First-principles data

With r²SCAN, we obtain for the 96 O atoms in amorphous Ga-Zn oxide (Ga:Zn = 2:1) (defect-free, quenched sample 5) (remark: not checked against measurements; a learned potential made the glass) an initial-state O 1s BE shift vs. the overall O mean, averaged over the 47 atoms with 2 Ga and 1 Zn nearest neighbors of -0.03 eV, an initial-state O 1s BE shift vs. the overall O mean, averaged over the 9 atoms with 2 Ga and 2 Zn nearest neighbors of 0.16 eV, an initial-state O 1s core-electron binding energy (CEBE) relative to the mean of all O atoms, averaged across the 19 with bonds to 3 Ga of 0.19 eV, an initial-state O 1s BE shift vs. the overall O mean, averaged over the 7 atoms with 3 Ga and 1 Zn nearest neighbors of 0.10 eV, an initial-state O 1s BE shift vs. the overall O mean, averaged over the 10 atoms with 1 Ga and 2 Zn nearest neighbors of -0.42 eV and an initial-state O 1s BE shift vs. the overall O mean, averaged over the 3 atoms with 1 Ga and 3 Zn nearest neighbors of 0.08 eV.
With r²SCAN, we obtain for the 11 non-hydroxyl O atoms (those within 4 Å of the defect) at interstitial H (charge -1; as a hydroxyl; nearest metals In at 2.6 Å, Zn at 2.8 Å, In at 2.8 Å, In at 2.9 Å and In at 3.0 Å) in amorphous InGaZnO_x (In/Ga/Zn molar ratio 3/1/1) (remark: not checked against measurements; a learned potential made the glass; it may ionize in a larger cell; metals trap two of the electrons, and in HSE06 such forms are almost never as stable as charge +1; includes a lasting rearrangement of the glass; without the cell's charged background, about 0.2 eV higher per unit of positive charge) a mean O 1s binding energy shift in the initial-state approximation, relative to the same atoms without the defect of -0.18 eV.